DFT results

At the GGA-PBE level, ordered HfSn$_{0.25}$Ge$_{0.25}$Si$_{0.5}$O$_4$ (P-4m2, No. 115) shows a mean electron effective mass of 0.70 electron masses.
At the HSE level, 3C-SiC (F-43m) shows a calculated band gap of 2.37 eV. When it is measured, the band gap is 2.4 eV (3C, 300 K).
According to MACE-MPA-0+D3(BJ) (machine-learned potential), LuAl$_3$O$_6$ (Cm, No. 8) has an elastic Debye temperature of 562.8 K.
At the GGA-PBE level, AuCuSn$_2$ (P3m1, No. 156) shows a lattice constant a of 4.311 Å and a lattice constant c of 16.04 Å.
According to GGA-PBE, ordered Al$_{0.75}$In$_{0.25}$ (I4/mmm, No. 139) has a volume of 19.2 Å³ per atom.
At the MACE-MPA-0 (machine-learned potential) level, neutral platinum on the selenium site in a sheet of PtSe$_2$ (36-atom host supercell, Pt-rich regime) shows a formation energy of 1.58 eV.
According to PBE0@PBE, a (11-20)-oriented surface of ordered AlP$_{0.25}$As$_{0.5}$Sb$_{0.25}$ (P3m1, No. 156) (10.2 Å thick layer) has a calculated smallest direct gap of 2.522 eV.
At the LDA level, a (001)-oriented surface of CoB (Pnma, No. 62) (3.9 Å thick layer) shows a work function of 5.54 eV.
According to GGA-PBEsol, a zinc dopant on a gallium site (site 3 of 4) in InGa$_2$N$_3$ (P3m1, No. 156) (site fraction 1/12) (remark: doubtful) has a net spin moment of the cell of 0.245 μB and a largest spin moment on one atom of 0.028 μB.
According to LDA, a (11-20)-oriented surface of MgAl$_2$ (P-3m1, No. 164) (5.9 Å thick layer) has a calculated band gap of 0.00 eV.
According to rev-vdW-DF2, a (11-20)-oriented surface of ordered Al$_{0.75}$In$_{0.25}$As$_{0.25}$Sb$_{0.75}$ (R3m, No. 160) (13.0 Å thick layer) has an electron affinity of 4.43 eV.
According to GGA-PBEsol, a neutral Si vacancy (next to 1 Si and 3 Sn) in SnSi2 (Cm) (30-atom cell, Sn-rich) (remark: doubtful: it includes the strain energy of another functional's geometry) has a formation energy of 2.17 eV.
At the revPBE level, a (111)-oriented film of Cu (≈10 Å thick, Cu → Ni substitution at the outermost Cu sites) shows a net magnetic moment of 0.18 μB per atom.
At the MACE-MPA-0 (machine-learned potential) level, ordered Al$_{0.125}$In$_{0.375}$Ga$_{0.5}$Sb (Cm, No. 8) shows a shear modulus (Hill average) of 22.56 GPa, a Young's modulus (Hill average) of 58.07 GPa, a highest zone-centre vibration of the computed cell of 288.8 cm⁻¹ and an energy of mixing from InGaSb2 and AlGaSb2 in the Cm structure of 4.481 meV/atom.
According to GGA-PBEsol, Li substituting for Mg in MgCNi3 (Pm-3m) (12.5% Li) (remark: doubtful) has a density of states within about 0.4 eV of the Fermi level of 0.665 states/eV per atom.
At the GGA-PBEsol level, In2AsSb (P3m1) shows a formation energy of -0.10 eV per atom.